r2SCAN+rVV10 with HSE06 band edges gives Be on the In site in cubic InP [F-43m] (remark: this method missed its lab check) a highest stable defect charge state of 0.00 e and a lowest stable charge state of -1 e.